[AM05] monoclinic Pd5Al2 (space group C2/c, monoclinic): electronic density of states near the Fermi level (within about 0.4 eV) = 0.392 states/eV per atom
[PBEsol] monoclinic RuPt2Al4 (space group C2/m, monoclinic): electronic density of states near the Fermi level (within about 0.4 eV) = 0.292 states/eV per atom